DFT results

Crystal & Symmetry & Method & Calculated E$_{g}$ [eV] \\
\hline
IO$_{6}$PbRb & P6$_{3}$22 & r2SCAN+rVV10 & 2.06 \\